DFT results

transition-state theory on ωB97M-V//r2SCAN+rVV10 predicts that the reaction Mo(cht)(CO)3 → Mo(cht)(CO)2* + CO (Mo(cht)(CO)3 = tricarbonyl(cycloheptatriene)molybdenum) at a full inhibitor layer of trimethoxy(propyl)silane (bound by Si(nPr)(OMe)3 + H* → SiC5H13O2* + CH4O; 2.8 per nm²) on a-SiO2 slab with 4.1 surface OH per nm² (surface cell area 1.45 nm², p = 10 Pa) (remark: not checked against measurements; a structure isn't fully relaxed; from a constrained structure, not a true saddle; one patch of a glass that a learned potential made; the slab has a lower form; with estimated vibrations) has a log10 of the rate constant of the reaction from the adsorbed state in s⁻¹ (250 °C) of -28.7.